Q: What does PET-OMat-S (machine-learned potential) give for Sc₂Ni₂Se₇ [Fd-3m, No. 227]?
A: The mean atomic volume is 20.8 Å³ per atom.

Q: What does GGA-PBEsol give for ordered Hf₃.₅Ti₀.₅Ru [P1, No. 1]?
A: The mean atomic volume is 18.9 Å³ per atom.

Q: What does r²SCAN give for CeRuSn [C2/m, No. 12]?
A: The mean atomic volume is 22.9 Å³ per atom.

Task: estimate the r²SCAN result for Ti₄FeNi [P4/mmm, No. 123].
Answer: mean atomic volume 14.2 Å³ per atom